DFT results

Within r²SCAN+D3(BJ), ordered In0.8Al0.2P0.8As0.2 in Imm2 is found to have an orientationally averaged effective hole mass (harmonic average) of 0.207 m₀.
Within mTASK, double perovskite NbLa2LiO6 (remark: doubtful) is found to have an orientationally averaged effective hole mass (harmonic average) of 2.248 m₀.
Within r²SCAN+D3(BJ), V2BaAs2O11 in R-3m (remark: doubtful) is found to have an orientationally averaged effective hole mass (harmonic average) of 1.574 m₀.
Pb2HfGeO8 in Cmm2 was studied in LMBJ, where its orientationally averaged effective hole mass (harmonic average) equals 2.389 m₀.
ZrTi2Pt3Si3 in P3m1 was studied in SCAN+rVV10, where its orientationally averaged effective hole mass (harmonic average) equals 0.660 m₀.
Within LDA, NbInTlCsTe4 in I222 (remark: doubtful) is found to have an orientationally averaged effective hole mass (harmonic average) of 0.516 m₀.
Within BLYP, KTlSSe in I212121 (remark: doubtful: it relaxed to a cell whose proportions differ from the given one's by over 8%) is found to have an orientationally averaged effective hole mass (harmonic average) of 0.858 m₀.
Mg2CaTe3 in Cmcm was studied in PBEsol, where its orientationally averaged effective hole mass (harmonic average) equals 0.304 m₀, its Hill shear modulus equals 9.48 GPa, its Young's modulus (Voigt–Reuss–Hill average) equals 26.15 GPa, its largest normal-mode wavenumber at the simulation cell's Brillouin-zone center equals 247.5 cm-1, its Voigt-Reuss-Hill Poisson ratio ν_VRH equals 0.379 and its longitudinal sound velocity vl (polycrystalline) equals 3.539 km s⁻¹.
Within TASK, Al2BaS4 in I422 (remark: doubtful) is found to have an orientationally averaged effective hole mass (harmonic average) of 1.938 m₀.
Mg2SnPbS2Se2 in Cm was studied in optB88-vdW, where its orientationally averaged effective hole mass (harmonic average) equals 0.493 m₀ and its mixing enthalpy with respect to C2/m MgPbSSe and C2/m MgSnSSe equals 0.246 meV/atom.
Within r2SCAN, IrHfLiGe in F-43m is found to have an orientationally averaged effective hole mass (harmonic average) of 0.613 m₀.
Within LDA, Zn3SSeTe in Imm2 is found to have an orientationally averaged effective hole mass (harmonic average) of 0.228 m₀.
Within SCAN, ordered CdS0.25Se0.25Te0.5 in Amm2 is found to have an orientationally averaged effective hole mass (harmonic average) of 0.199 m₀.
BeZn4STe4 in I-4 was studied in PBEsol, where its orientationally averaged effective hole mass (harmonic average) equals 0.255 m₀, its Hill shear modulus equals 28.88 GPa, its Young's modulus (Voigt–Reuss–Hill average) equals 74.07 GPa, its elastic modulus C11 equals 88.94 GPa and its elastic modulus C12 equals 37.06 GPa.
CuCsClBr in Cmcm was studied in PBEsol (remark: doubtful), where its orientationally averaged effective hole mass (harmonic average) equals 2.846 m₀.
half-Heusler HfCoBi in F-43m was studied in PBEsol, where its orientationally averaged effective hole mass (harmonic average) equals 0.394 m₀, its Hill shear modulus equals 72.23 GPa, its Young's modulus (Voigt–Reuss–Hill average) equals 184.4 GPa, its elastic modulus C11 equals 264.2 GPa and its elastic modulus C12 equals 74.57 GPa.
Within r2SCAN, Nb2CdO6 in C2/m is found to have an orientationally averaged effective hole mass (harmonic average) of 1.210 m₀.
Within rev-vdW-DF2, Zn2CaCs2Se3S in Cm (remark: doubtful) is found to have an orientationally averaged effective hole mass (harmonic average) of 0.624 m₀.
BaPbF6 in R-3 was studied in r2SCAN (remark: doubtful), where its orientationally averaged effective hole mass (harmonic average) equals 3.412 m₀.
Within LDA, Ge2NiCl6 in P-3 is found to have an orientationally averaged effective hole mass (harmonic average) of 1.608 m₀ and a maximum local spin moment of 1.401 Bohr magnetons.
PdNa2H6 in Fm-3m was studied in r2SCAN, where its orientationally averaged effective hole mass (harmonic average) equals 1.004 m₀.
Within PBEsol, In3ZnAsTe4 in P1 is found to have an orientationally averaged effective hole mass (harmonic average) of 0.155 m₀.
Ca2GeSe3 in P-3m1 was studied in r2SCAN, where its orientationally averaged effective hole mass (harmonic average) equals 0.669 m₀.
SnGaKSeS3 in P1 was studied in mBJ (remark: doubtful), where its orientationally averaged effective hole mass (harmonic average) equals 1.737 m₀.
Within PBEsol, BaAuF5 in P-1 (remark: doubtful) is found to have an orientationally averaged effective hole mass (harmonic average) of 1.041 m₀.
Within MS2, ordered CoIrSb2Te0.5Se1.5 in P1 (remark: doubtful) is found to have an orientationally averaged effective hole mass (harmonic average) of 0.289 m₀.
Within r²SCAN-L, Y2Na2S2TeSe in Amm2 is found to have an orientationally averaged effective hole mass (harmonic average) of 0.411 m₀ and a mixing enthalpy with respect to Cmmm YNaSSe and Cmmm YNaSTe of 2.838 meV/atom.
MgAs2O6 in C2/m was studied in N12, where its orientationally averaged effective hole mass (harmonic average) equals 3.046 m₀.
Cs2La2SSe3 in P3m1 was studied in rMS-RPBEl, where its orientationally averaged effective hole mass (harmonic average) equals 0.950 m₀.
Within mBEEF, Sn4Se5S3 in Cm (remark: doubtful) is found to have an orientationally averaged effective hole mass (harmonic average) of 0.835 m₀.
ordered Cs0.5K0.5InO in Cm was studied in PBEsol, where its orientationally averaged effective hole mass (harmonic average) equals 1.123 m₀, its Hill shear modulus equals 13.52 GPa, its Young's modulus (Voigt–Reuss–Hill average) equals 34.01 GPa, its Voigt-Reuss-Hill Poisson ratio ν_VRH equals 0.258 and its longitudinal sound velocity vl (polycrystalline) equals 2.933 km s⁻¹.
KRb2Cu3AsP in R3m was studied in r²SCAN+D3(BJ)-ATM, where its orientationally averaged effective hole mass (harmonic average) equals 1.166 m₀ and its mixing enthalpy with respect to R-3m KRb2Cu3P2 and R-3m KRb2Cu3As2 equals -0.119 meV/atom.